Simulation summary

Compound & System & Functional & Remark & Momentum-transfer cross section (at 100 eV) [Å²] & Momentum-transfer cross section (at 300 eV) [Å²] & Momentum-transfer cross section (at 1000 eV) [Å²] & Momentum-transfer cross section (at 3000 eV) [Å²] \\
\hline
isolated neutral I–Hg atom pair & CM-frame energies, classical scattering off the repulsive wall of the lowest electronic state found & scalar-relativistic r2SCAN & not checked against measurements & 5.97 & 3.95 & 2.31 & 1.29 \\
an isolated pair of neutral Mg and Al atoms & lowest electronic state found, classical scattering by the repulsive part of the potential, by centre-of-mass energy & scalar-relativistic PBE0 & not checked against measurements & 2.46 & 1.35 & 0.568 & 0.224 \\